Computed values

We ran AM05 on the (110) surface of Fe2CoNi (space group P4/mmm) (6.2 Å film) and found that its DOS within ~0.2 eV of E$_{F}$ is 0.952 states/eV per atom, its spin polarization near the Fermi level is -58.63 % and its largest atomic spin magnetic moment is 2.930 μB.

When the (001) surface of orthorhombic MoSi$_{6}$W$_{2}$ (space group Fmmm, No. 69) (20.4 Å thin film) is calculated with WC (remark: doubtful: it includes the strain energy of another functional's geometry), the surface energy is 2.49 J/m².

We ran SevenNet-0 (machine-learned potential) on the (110) surface of tetragonal CGeSi$_{2}$ (space group I$\bar{4}$2d, No. 122) (8.8 Å thin film) and found that its surface energy is 0.91 J/m².

We ran PBEsol on Hf$_{\mathrm{Ta}}$ (site 1 of 2) in monoclinic LuO$_{8}$Ta$_{2}$Y (space group C2, No. 5) (site fraction 1/4) and found that its total magnetization of the cell is 0.925 μB and its largest atomic spin magnetic moment is 0.161 μB.

When the (100) surface of orthorhombic Hf$_{2}$PbSi (space group Pmn2$_{1}$, No. 31) (5.9 Å thin film) is calculated with PBEsol (remark: doubtful: it includes the strain energy of another functional's geometry), the surface energy is 1.46 J/m².

We ran PBE+D3(BJ) on a sheet of WV2MoO10 (space group P-4) (1 layer) and found that its electron affinity (EA) is 5.46 eV.

We ran PBE on the (010) surface of HfWO4 (space group Cmmm) (3.5 Å film) and found that its surface energy is 1.08 J/m².

When O$_{\mathrm{i}}$ (q = 0) in cubic Ir$_{3}$V (space group Pm$\bar{3}$m, No. 221) (supercell of 32 atoms) is calculated with r2SCAN, the maximum host-atom displacement is 0.193 angstrom.

When rhombohedral Al$_{4}$As$_{3}$GaSb$_{2}$ (space group R3m, No. 160) is calculated with PET-OMat-S (machine-learned potential), the Voigt–Reuss–Hill shear modulus is 32.20 GPa, the Hill-averaged Young's modulus is 81.08 GPa, the elastic stiffness coefficient c$_{11}$ is 102.4 GPa, the elastic stiffness coefficient c$_{12}$ is 33.58 GPa, the elastic stiffness coefficient c$_{13}$ is 29.37 GPa and the elastic stiffness coefficient c$_{33}$ is 115.4 GPa.

We ran LDA on the (111) surface of fluorite-type nickel disilicide (9.3 Å thin film) and found that its workfunction is 4.70 eV. Experiment gives NiSi2 (Fm-3m) a work function of 5.03 eV.

When the (110) surface of gamma-titanium monoaluminide (10.0 Å thin film) is calculated with PBEsol, the workfunction is 4.11 eV.

We ran PBE on Se$_{\mathrm{S}}$ (q = 0) (site 2 of 4) in a sheet of Hf$_{3}$S$_{4}$Se$_{2}$ (pure-element reservoirs, 27-atom supercell) and found that its formation energy is 0.37 eV.

We ran r2SCAN on V$_{\mathrm{Al}}$ (q = 0) in CsCl-type nickel monoaluminide (supercell size: 32 atoms, chemical potential limit: Ni-rich) and found that its formation energy is 1.40 eV.

We ran PBEsol on Sc (space group Fm-3m) and found that its DOS within ~0.4 eV of E$_{F}$ is 1.788 states/eV per atom.

We ran PBE on the (11$\bar{2}$0) surface of trigonal PtSn$_{2}$Zn (space group P$\bar{3}$m1, No. 164) (4.4 Å thin film) and found that its surface energy is 0.66 J/m².

We ran PBE on V$_{\mathrm{C}}$ (q = 0) (site 2 of 3) in monoclinic C$_{5}$Pb$_{2}$Si$_{3}$ (space group C2, No. 5) (supercell of 30 atoms) and found that its maximum host-atom displacement is 0.275 angstrom.

When the (110) surface of β-mercury(II) sulfide (space group F$\bar{4}$3m, No. 216) (4.2 Å thin film) is calculated with PBEsol, the surface energy is 0.18 J/m².

When monoclinic AlAs$_{3}$In$_{5}$P$_{3}$ (space group Cm, No. 8) is calculated with PBE, the atomic volume is 26.8 Å^3/atom.

When rutile vanadium(IV) oxide is calculated with LDA, the a-axis lattice constant is 4.534 angstrom and the length of lattice vector c is 2.723 angstrom. In experiments on VO2 (P42/mnm), a = 4.55, c = 2.86 Å (rutile, high-temperature phase, above 68 C).

We ran AM05 on Te$_{\mathrm{Sn}}$ (q = 0) in rhombohedral stannous telluride (SnTe) (space group R$\bar{3}$m, No. 166) (32-atom supercell at +0.75% (0001) epitaxial strain) and found that its calculated gap between the highest occupied and lowest unoccupied levels is 0.000 eV.

When V$_{\mathrm{Si}}$ (q = 0) in cubic CoNi$_{3}$Si$_{8}$ (space group Pm$\bar{3}$m, No. 221) (supercell of 24 atoms) is calculated with PBEsol, the DOS within ~0.4 eV of E$_{F}$ is 0.264 states/eV per atom.

We ran LDA on an isolated sheet of germanium(II) selenide (GeSe) and found that its calculated maximum bandgap in the neighbourhood of the Fermi energy is 1.086 eV and its calculated gap between the highest occupied and lowest unoccupied levels is 1.086 eV.

When a neutral Mg vacancy (site 3 of 3) in Mg3CdZn4O8 (space group Pm) (32-atom cell, from the pure elements) is calculated with MACE-MPA-0 (machine-learned potential), the formation energy is 6.92 eV.

We ran rVV10 on I$_{\mathrm{Se}}$ (site 2 of 4) in hexagonal NbSe$_{8}$W$_{3}$ (space group P$\bar{6}$m2, No. 187) (site fraction 1/24) and found that its DOS within ~0.4 eV of E$_{F}$ is 0.298 states/eV per atom.

When the (100) surface of GaAl5 (space group C2/m) (6.0 Å film) is calculated with PBEsol, the surface energy is 1.09 J/m².

We ran PBE on Tl2InGaSe4 (space group I-42m) and found that its heat of formation is -0.54 eV per atom.

We ran PBE on tetragonal Ge$_{2}$NiPd$_{2}$Ru (space group P$\bar{4}$m2, No. 115) and found that its DOS within ~0.2 eV of E$_{F}$ is 0.789 states/eV per atom.

When rhombohedral ordered InP$_{0.5}$Sb$_{0.5}$ (space group R$\bar{3}$m, No. 166) is calculated with PBEsol, the DOS within ~0.2 eV of E$_{F}$ is 0.468 states/eV per atom and the average Fermi velocity is 8.113 10⁵ m/s.

When the (11-20) surface of SrAlSi (space group P-6m2) (4.2 Å film) is calculated with WC (remark: doubtful), the DOS within ~0.2 eV of E$_{F}$ is 1.137 states/eV per atom.

When V$_{\mathrm{Li}}$ (q = 0) in cubic Li$_{2}$MgPb (space group Fm$\bar{3}$m, No. 225) (supercell of 32 atoms) is calculated with r2SCAN, the mean radial displacement of the defect's first coordination shell (positive outward) is -0.216 angstrom and the maximum host-atom displacement is 0.439 angstrom.

When orthorhombic GeO$_{8}$Si$_{2}$Sn (space group Imm2, No. 44) is calculated with PBEsol (remark: doubtful: the cell and its end members may not have kept one structure), the ΔH$_{mix}$ relative to GeSiO$_{4}$ (I41md) and SnSiO$_{4}$ (I41md) is 22.58 meV atom⁻¹.

We ran Stillinger-Weber (force field) on tetragonal CdS$_{2}$SeZn$_{2}$ (space group I$\bar{4}$m2, No. 119) and found that its atomic volume is 22.6 Å^3/atom.